Computed values

[DFT-HSE06] monoclinic HfO2 [P21/c], Al on Hf's site next to interstitial Cu, charge +1, spin 1/2, about C1 symmetry, nucleus: Hf with 7 O at 2.07 to 2.22 Å and 1 Cu at 2.69 Å, 2.69 Å from the atom with the most spin (remark: hardly checked against measurements for such a metal; the isotropic part lacks core polarization): isotropic hyperfine coupling constant of ¹⁷⁷Hf = -4.02 MHz, ¹⁷⁷Hf anisotropic hyperfine parameter b (A∥ = a + 2b) = -0.20 MHz